* Na3WO4Cl (P4/nmm), P substituting for O, 1 in 16: MS0 total magnetic moment per cell 1 Bohr magnetons, largest atomic spin magnetic moment 0.340 Bohr magnetons
* delafossite AgInO2 (R-3m), Se substituting for Ag, 1 in 16: r2SCAN cell parameter a 3.283 Å, c lattice constant 18.97 Å, ⟨d⟩ from the doped site to its 2 NNs 2.076 Å, ΔV/V (per-atom volumes) 0.043 %
* Mn3B2 (P4/mbm), (101) slab, t_film = 5.1 Å: HISS density of states within about 0.2 eV of the Fermi energy 0.237 states/eV per atom, near-EF spin polarization 4.52 %, largest atomic spin magnetic moment 3.877 Bohr magnetons
* Ru2Co3Al5 (P4/mmm), neutral antisite aluminum on the cobalt sublattice (AlCo) (8-fold site), 40-atom simulation cell, with respect to the elemental phases: r2SCAN (remark: doubtful) energy of formation 0.72 eV